Simulation summary

## CsH₂ICl₈ [P1̄, no. 2]
r2SCAN+rVV10 results
quadrupole coupling size (H): 0.157 MHz
highest NQR line (H): 0.118 MHz
field gradient Vzz (I): 2.71 ×10²¹ V/m²
field gradient's asymmetry (I): 0.94
quadrupole coupling size (I): 45.1 MHz
highest NQR line (I): 12.0 MHz

## HfCo4Ag [F-43m]
r²SCAN results
states at the Fermi level per eV per atom of its element (Hf 5d): 0.65
states at the Fermi level per eV per atom of its element (Co 3d): 1.16
states at the Fermi level per eV per atom of its element (Ag 4d): 0.079

## Pt₈Sr₃Ge [R3m, no. 160]
r²SCAN results
formation energy: -0.75 eV per atom

## PtPd₂Ca₄ [R3̄m, no. 166]
r²SCAN results
elastic constant (C11): 78.3 GPa
elastic constant (C12): 35.1 GPa
elastic constant (C13): 34.4 GPa
elastic constant (C33): 67.6 GPa
elastic constant (C44): 25.8 GPa
elastic constant (C14): 6.0 GPa

## NaGdTe2 [R-3m], 155Gd Mössbauer spectrum
r2SCAN+rVV10 results
isomer shift against a source in SmPd3 (Gd): 0.54 mm/s
quadrupole coupling (Gd): 0.03 mm/s
field gradient Vzz (Gd): 0.071 ×10²¹ V/m²
field gradient's asymmetry (Gd): 0.73

## VAu₂Cs₂Te₄ [C222, no. 21]
r2SCAN+rVV10 results
electrons per atom (filled shells, Cs 5p): 6.0
band centre from the Fermi level (filled shells, Cs 5p): -9.29 eV
electrons per atom (filled shells, Au 5d): 9.8
band centre from the Fermi level (filled shells, Au 5d): -4.30 eV
electrons per atom (filled shells, V 3d): 3.8
band centre from the Fermi level (filled shells, V 3d): -1.80 eV

## Zn₂Pd₃Zr₂ [C2/m, no. 12]
r²SCAN results
formation energy: -0.58 eV per atom

## gamma-sodium borohydride
r²SCAN results
energy above hull: 0.0 meV/atom
cohesive energy: 3.15 eV/atom
density: 1.18 g/cm³
expt.: NaBH4 (Fm-3m): density 1.07 g/cm³

## HgPoI [C2/m, no. 12]
r2SCAN+rVV10 shifted to the HSE06 gap results
refractive index at long wavelengths: 3.20
electronic permittivity: 10.2
refractive index at 589 nm: 3.56
birefringence at long wavelengths: 0.709
birefringence at 589 nm: 1.201
onset of direct absorption at 1 per μm: 1.03 eV

## Ni₃CdFr₄F₁₂ [R3̄m, no. 166]
r2SCAN+U results
electron density of states mass: 0.79 m_e
effective density of conduction states at 300 K: 1.8e+19 per cm³
distance to the next conduction band of its spin: 0.15 eV
hole mass: 47 m_e
hole density of states mass: 16 m_e
effective density of valence states at 300 K: 1.5e+21 per cm³

## RbSeO₂F [P2₁/m, no. 11]
r²SCAN results
energy above hull: 0.0 meV/atom
cohesive energy: 3.62 eV/atom
density: 3.53 g/cm³

## Sr₄SbAsN [Cmcm, no. 63]
r2SCAN+rVV10 results
nearest neighbours (Sr–N): 2.49 Å
nearest neighbours (Sr–As): 3.23 Å
nearest neighbours (Sr–Sb): 3.27 Å

## IrCoCa₂O₆ [P2₁/c, no. 14]
r2SCAN+U shifted to the HSE06 gap results
refractive index at long wavelengths: 2.86
electronic permittivity: 8.16
refractive index at 589 nm: 2.48
birefringence at long wavelengths: 0.158
birefringence at 589 nm: 0.159
onset of direct absorption at 1 per μm: 1.53 eV

## GaZn₂Ir₄Zr [P4/mmm, no. 123]
r²SCAN results
nearest neighbours (Ir–Ga): 2.61 Å
nearest neighbours (Ir–Zn): 2.61 Å
nearest neighbours (Zr–Ir): 2.73 Å

## CoFeGe₄ [Cmmm, no. 65]
r²SCAN results
nearest neighbours (Fe–Ge): 2.29 Å
nearest neighbours (Co–Ge): 2.30 Å

## Ag₅Rh₂Ba₄ [P2/m, no. 10]
r²SCAN results
nearest neighbours (Rh–Rh): 2.54 Å
nearest neighbours (Rh–Ag): 2.75 Å
nearest neighbours (Ag–Ag): 2.91 Å
nearest neighbours (Ba–Rh): 3.21 Å